{"formula": "monoclinic Cd1 In2 Se2 Te2", "sg": "C2", "case": "-1.5% uniaxial strain along [100]", "xc": "DFT (LDA)", "hole effective mass (harmonic mean over directions) [m_e]": 0.117, "total energy per atom referenced to zero strain [meV/atom]": 1.338, "longitudinal stress in uniaxial tension (+) or compression (−) [GPa]": -0.925}
{"formula": "YAlN2", "sg": "P3m1", "xc": "DFT (LDA)", "hole effective mass (harmonic mean over directions) [m_e]": 1.829}
{"formula": "orthorhombic ordered Mg0.5Zn0.25Hg0.25S0.25Te0.75", "sg": "Pmm2", "xc": "DFT (PBEsol)", "hole effective mass (harmonic mean over directions) [m_e]": 0.504}
{"formula": "H12CuSnN2O6", "sg": "P-1", "case": "+1.5% biaxial strain in the (100) plane", "xc": "rev-vdW-DF2", "remark": "doubtful", "hole effective mass (harmonic mean over directions) [m_e]": 3.570}
{"formula": "monoclinic ordered Sc0.875In0.125N", "sg": "C2/m", "xc": "DFT (PBE)", "hole effective mass (harmonic mean over directions) [m_e]": 0.413}
{"formula": "orthorhombic Ge1 O4 Ti1", "sg": "Pmmm", "case": "-2% uniaxial strain along [100]", "xc": "DFT (PBE)", "hole effective mass (harmonic mean over directions) [m_e]": 1.922, "total energy per atom referenced to zero strain [meV/atom]": 5.223, "longitudinal stress in uniaxial tension (+) or compression (−) [GPa]": -8.107}
{"formula": "orthorhombic O9 Pb3 Sn2 Zr1", "sg": "Cmmm", "case": "on the lattice of Pb3ZrTi2O9", "xc": "DFT (r2SCAN)", "hole effective mass (harmonic mean over directions) [m_e]": 0.561}
{"formula": "Cd3SSeTe", "sg": "Cc", "xc": "DFT (PBE)", "hole effective mass (harmonic mean over directions) [m_e]": 0.165, "energy difference ΔE with respect to the Cm arrangement having 71% dissimilar-atom pairs [meV/atom]": -0.648}